Computed values

crystal & symmetry & case & functional & mean LTC at 300 K (phonon Boltzmann equation, machine-learned force field) [W/m·K] & largest principal value of the lattice thermal conductivity tensor at 300 K (machine learning interatomic potential, phonon BTE) [W/m·K] & smallest eigenvalue of κ$_{lat}$ (ML potential, phonon BTE, T = 300 K) [W/m·K] & ratio of κ$_{L}$ along the most conductive direction to that along the least conductive at 300 K (Boltzmann transport, ML interatomic potential) & κ$_{L}$,avg (300 K, isotopically pure, BTE, MLIP) [W/m·K] & mean relative phonon linewidth at 300 K (BTE, machine-learning potential) [%] \\
\hline
TiSn$_{3}$O$_{8}$ & Immm, #71 & temperature: 300 & Boltzmann equation in PET-MAD, on a structure that the potential relaxed and DFT didn't & 21.17 & 27.45 & 16.15 & 1.70 & 21.76 & 1.30 \\